K5NaO2Cl2 [Amm2] was studied in r2SCAN+rVV10, where its hole effective mass along [100] equals 1.0 mₑ and its hole effective mass along [001] equals 3.1 mₑ. Within r2SCAN, tetragonal Ac3Nb2N5S2 [I4/mmm] is found to have a hole effective mass mh* in the (001) plane of 0.78 mₑ. Within r2SCAN, RhSi3As2 [P1] is found to have a hole mass 22° off [111] of 0.36 mₑ, a hole mass 10° off [10−1] of 0.56 mₑ and an effective mass of holes at 18° to the b-axis of 0.84 mₑ. Within r2SCAN+U, Ni5HfO4(BO3)2 [Pnma] is found to have a hole effective mass along the b axis of 2.2 mₑ, a hole effective mass along [100] of 4.7 mₑ and a hole effective mass along [001] of 39 mₑ. Within r2SCAN, triclinic RhP3O9 [P-1] is found to have an effective hole mass mh parallel to [011] of 1.7 mₑ. tetragonal Hf3Ni4Bi4 [I-42m] was studied in r2SCAN, where its hole effective mass mh* in the (001) plane equals 0.46 mₑ and its hole effective mass along [001] equals 4.7 mₑ. monoclinic RbCaGeBr5 [C2/c] was studied in r2SCAN+rVV10, where its hole effective mass at 13 degrees from the direction perpendicular to the bc plane equals 0.54 mₑ, its valence-band hole effective mass at an angle of 13° to c equals 3.8 mₑ and its hole effective mass along the b axis equals 9.0 mₑ. Within r2SCAN+rVV10, triclinic C15H10ClNO [P-1] is found to have a hole mass 8° off [11−1] of 1.7 mₑ and an effective mass of holes at 25° to the b-axis of 18 mₑ.